Calculated properties

r2SCAN with a full core hole gives an O atom (of a hydroxyl; neighbours Ga at 2.19 Å (which has 6 O), In at 2.25 Å (5 O), In at 2.31 Å (6 O); H at 0.971 Å; 0.97 Å from the defect) at interstitial H (charge +1; as a hydroxyl; nearest metals Ga at 2.5 Å, In at 2.6 Å, Ga at 2.6 Å, In at 2.6 Å and Ga at 2.7 Å) in amorphous oxide of In and Ga in the atomic ratio 1:5 (remark: such values missed their lab check; a learned potential made the glass) an E_onset(with defect) − E_onset(without defect) for the same atom's O K-edge absorption of 1.92 eV and a shift in the center of gravity of the O K-edge absorption relative to the same atom without the defect of 0.69 eV. LAK with a full core hole on r2SCAN geometries predicts that an O atom (of a hydroxyl; neighbours Zn at 2.01 Å (which has 4 O), Zn at 2.09 Å (4 O), Zn at 2.18 Å (4 O); H at 0.969 Å; 0.97 Å from the defect) at interstitial H (charge +1; as a hydroxyl; nearest metals Zn at 2.6 Å, Zn at 2.7 Å, Zn at 2.8 Å, Zn at 3.0 Å and Zn at 3.0 Å) in amorphous oxide of Ga and Zn in the atomic ratio 1:5 (remark: such values missed their lab check; a learned potential made the glass; includes a lasting rearrangement of the glass) has an E_onset(with defect) − E_onset(without defect) for the same atom's O K-edge absorption of 1.80 eV and a shift in the center of gravity of the O K-edge absorption relative to the same atom without the defect of 0.71 eV. r2SCAN with a full core hole gives an O atom (neighbours Ga at 1.95 Å (which has 5 O), Ga at 2.10 Å (5 O), In at 2.14 Å (5 O), In at 2.17 Å (6 O); 2.45 Å from the defect) at an O vacancy (charge 0; the missing O was bonded to 1 In, 2 Ga and 1 Zn; nearest metals Ga at 1.5 Å, Zn at 1.7 Å, Ga at 2.3 Å, In at 2.3 Å and Ga at 3.5 Å) in amorphous In-Ga-Zn oxide (In:Ga:Zn = 1:4:1) (remark: such values missed their lab check; a learned potential made the glass) an E_onset(with defect) − E_onset(without defect) for the same atom's O K-edge absorption of -0.09 eV and a shift in the center of gravity of the O K-edge absorption relative to the same atom without the defect of -0.13 eV. r2SCAN with a full core hole gives an O atom (neighbours Ga at 1.89 Å (which has 4 O), Ga at 1.94 Å (5 O), Zn at 1.99 Å (3 O), Zn at 2.18 Å (4 O); 2.5 Å from the defect) at an O vacancy (charge 0; the missing O was bonded to 1 Ga and 3 Zn; nearest metals Zn at 1.5 Å, Ga at 1.7 Å, Zn at 1.8 Å, Zn at 2.5 Å and Ga at 3.3 Å) in amorphous oxide of Ga and Zn in the atomic ratio 1:1 (remark: such values missed their lab check; a learned potential made the glass) an E_onset(with defect) − E_onset(without defect) for the same atom's O K-edge absorption of -0.01 eV and a shift in the center of gravity of the O K-edge absorption relative to the same atom without the defect of 0.02 eV.